Relaxed structures from a DFT study of these cases:
- bulk tetragonal (P4mm) PbTiO3; stress-free
- bulk hcp Ru; stress-free
- a shorted capacitor of tetragonal (P4mm) PbTiO3 (001) between Ru(0001) electrodes; 11 cation planes thick, ending in TiO2, hcp Ru strained to fit the film, abrupt single-domain model

They can include metastable forms, forms that only their symmetry keeps from distorting, and reference structures, such as a clean host or a free molecule. Many lattices were held, and may come from another functional. Learned potentials proposed many of the starting structures, and made any amorphous part.

A periodic stack of film and electrode (85 O, 25 Pb, 72 Ru and 30 Ti atoms), relaxed in r2SCAN+rVV10 with its third lattice vector free, with forces of up to 0.21 eV/Å left:
212
Lattice="3.8785 3.8785 0 -7.757 11.6355 0 -3.5833 3.6919 36.1119" pbc="T T T"
Pb 0.02 3.885 -0.002
Pb 0.073 7.698 0.005
O -3.86 9.688 1.478
O -5.808 11.622 1.523
O -1.925 11.632 1.483
O -3.868 13.539 1.537
O 0.014 1.93 1.615
O -1.921 3.875 1.632
O 1.958 3.875 1.623
O -3.839 5.844 1.572
O 0.029 5.822 1.63
O -1.915 7.754 1.559
Ti -5.802 9.698 1.85
Ti -1.892 9.69 1.848
Ti -1.913 5.816 1.919
Ti 1.97 5.81 1.947
Ti -5.783 13.56 1.892
O -5.781 9.686 3.621
O -1.902 9.686 3.626
O -1.902 5.808 3.696
O 1.976 5.808 3.721
O -5.781 13.565 3.668
Pb 0.034 3.871 4.125
Pb -3.845 7.749 4.108
Pb 0.034 7.749 4.125
Pb -7.723 11.628 4.123
Pb -3.845 11.628 4.107
O 0.021 1.94 5.738
O -1.918 3.879 5.744
O 1.961 3.879 5.738
O -3.857 5.819 5.726
O 0.021 5.819 5.744
O -1.918 7.758 5.726
O -3.857 9.697 5.711
O -5.796 11.636 5.718
O -1.918 11.636 5.71
O -3.857 13.576 5.718
Ti -1.92 5.82 6.057
Ti 1.958 5.82 6.06
Ti -5.799 9.699 6.054
Ti -1.92 9.699 6.052
Ti -5.799 13.577 6.057
O -1.934 5.83 7.835
O 1.945 5.83 7.84
O -5.812 9.708 7.821
O -1.933 9.708 7.823
O -5.812 13.587 7.83
Pb 0.002 3.893 8.267
Pb -3.876 7.772 8.279
Pb 0.002 7.772 8.269
Pb -7.755 11.65 8.279
Pb -3.876 11.65 8.285
O -1.949 3.902 9.884
O -3.888 5.841 9.883
O -0.01 5.841 9.886
O -1.949 7.78 9.885
O -3.888 9.719 9.884
O -5.827 11.659 9.885
O -1.949 11.659 9.884
O -7.767 13.598 9.885
O -3.888 13.598 9.886
O -5.827 15.537 9.888
Ti -1.951 5.843 10.201
Ti 1.927 5.843 10.2
Ti -5.83 9.721 10.224
Ti -1.951 9.721 10.217
Ti -5.83 13.6 10.215
O -1.965 5.852 11.982
O 1.914 5.852 11.982
O -5.843 9.73 11.992
O -1.965 9.73 11.988
O -5.843 13.609 11.988
Pb -0.029 3.915 12.414
Pb -3.907 7.794 12.448
Pb -0.029 7.794 12.418
Pb -7.786 11.672 12.44
Pb -3.908 11.672 12.465
O -1.963 3.91 14.049
O -0.024 5.849 13.987
O -1.972 7.814 14.014
O -5.831 15.522 14.007
O -3.926 5.861 14.057
O -3.926 9.729 14.077
O -5.824 11.654 14.101
O -1.978 11.679 14.096
O -7.758 13.593 14.056
O -3.877 13.608 14.07
Ti 1.924 5.833 14.305
Ti -1.977 5.869 14.31
Ti -1.99 9.737 14.41
Ti -5.815 13.598 14.402
Ti -5.845 9.723 14.47
O 1.912 5.755 16.067
O -1.953 5.923 16.07
O -2.042 9.748 16.191
O -5.755 13.589 16.183
O -5.839 9.722 16.292
Pb -0.083 3.987 16.478
Pb 0.024 7.712 16.5
Pb -7.831 11.798 16.606
Pb -3.85 7.662 16.65
Pb -3.928 11.628 16.691
O -1.96 3.897 17.884
O -7.76 13.756 17.944
O -3.909 5.682 17.967
O -0.013 5.82 18.209
O -5.532 7.808 18.44
O -6.106 11.625 18.426
O -2.228 7.726 18.469
Ti -5.895 9.706 18.518
O -3.832 10.037 18.484
O -3.967 13.257 18.478
O -5.535 15.583 18.464
Ti -1.921 2.068 18.562
Ti -2.001 5.725 18.576
Ti -1.884 9.678 18.575
Ti -5.93 13.657 18.559
Ru -5.46 8.305 20.632
Ru -3.65 10.288 20.626
Ru -6.141 11.195 20.609
Ru -4.155 13.006 20.636
Ru -2.828 7.763 20.717
Ru -4.94 15.576 20.68
Ru 0.241 4.563 20.825
Ru -1.62 2.66 20.881
Ru -2.295 5.156 20.894
Ru -0.281 7.138 20.856
Ru -0.946 9.679 20.86
Ru -6.831 13.66 20.854
Ru -4.02 8.866 22.731
Ru -6.561 9.525 22.735
Ru -4.65 11.47 22.702
Ru -2.105 10.795 22.818
Ru -7.261 12.079 22.801
Ru -5.274 14.038 22.787
Ru -5.943 16.617 22.842
Ru -0.772 5.653 22.907
Ru -3.363 6.315 22.922
Ru -1.436 8.228 22.866
Ru -7.885 14.717 22.933
Ru -2.741 3.701 22.961
Ru -5.508 8.423 24.924
Ru -3.586 10.349 24.947
Ru -6.14 10.992 24.905
Ru -4.198 12.934 24.912
Ru -6.791 13.574 24.932
Ru -4.859 15.523 24.941
Ru -2.286 5.21 25.006
Ru -0.363 7.147 25.021
Ru -2.936 7.803 25.002
Ru -1.004 9.727 24.98
Ru -9.393 14.235 24.987
Ru -7.444 16.202 24.998
Ru -2.727 3.724 27.142
Ru -0.794 5.655 27.142
Ru -4.017 8.881 27.14
Ru -6.596 9.51 27.096
Ru -2.075 10.819 27.143
Ru -4.655 11.451 27.077
Ru -7.223 12.09 27.066
Ru -5.301 14.022 27.063
Ru -7.887 14.685 27.085
Ru -5.949 16.629 27.099
Ru -3.382 6.293 27.165
Ru -1.434 8.24 27.163
Ru -6.147 11.005 29.233
Ru -4.229 12.927 29.224
Ru -6.807 13.591 29.179
Ru -9.403 14.28 29.214
Ru -4.845 15.52 29.158
Ru -7.465 16.18 29.21
Ru -2.282 5.229 29.311
Ru -0.328 7.159 29.296
Ru -2.936 7.782 29.321
Ru -5.502 8.451 29.289
Ru -1.012 9.728 29.333
Ru -3.568 10.385 29.304
Ru -5.894 16.633 31.136
Ru -7.29 12.132 31.203
Ru -5.393 14.087 31.181
Ru -7.909 14.636 31.206
Ru -2.665 3.741 31.34
Ru -6.705 9.582 31.293
Ru -4.745 11.453 31.333
Ru -8.401 17.256 31.301
Ru -3.422 6.28 31.384
Ru -1.435 8.119 31.372
Ru -3.939 8.938 31.368
Ru -2.092 10.937 31.372
O -8.416 13.002 32.822
O -6.041 14.463 33.084
O -7.183 9.844 33.387
O -5.061 11.358 33.428
O -7.755 17 33.365
O -3.641 6.107 33.488
O -5.899 7.497 33.478
O -1.38 7.68 33.458
O -3.584 9.105 33.451
O -9.99 15.464 33.487
Ti -1.819 5.791 33.85
Ti -1.65 9.538 33.848
Ti -5.028 13.18 33.824
Ti -9.863 13.659 33.757
Ti -5.379 9.379 33.854
O -9.514 13.355 35.501
O -1.709 5.705 35.637
O -5.444 9.462 35.647
O -5.393 13.354 35.599
O -1.649 9.515 35.658
Pb -7.418 11.474 36.037
Pb -7.396 15.297 35.995
Pb -3.613 3.742 36.106
